Computed values

We ran r2SCAN+rVV10 on Ir_W in free-standing monolayer 2H-WS2 (remark: not checked against measurements) and found that its E_form (neutral, vs. fcc Ir and bcc W) is 4.21 eV.
When titanium interstitial embedded in the layer of an unsupported 2H-WSe2 monolayer is calculated with DFT-HSE06 (remark: the same atoms are lower as another defect; not checked against measurements), the neutral-defect formation energy with μ_Ti from hcp Ti is 3.15 eV.
When an adatom of Au on free-standing monolayer 2H-MoS2 is calculated with r2SCAN+rVV10 (remark: not checked against measurements), the formation energy of the neutral defect relative to bulk fcc Au is 2.78 eV.
When O on Se's site beside a vacancy of Se in the same plane in free-standing monolayer 2H-MoSe2 is calculated with rev-vdW-DF2 (remark: not checked against measurements), the defect formation energy in the neutral charge state, with chemical potentials set by O2 gas and solid Se is 0.98 eV.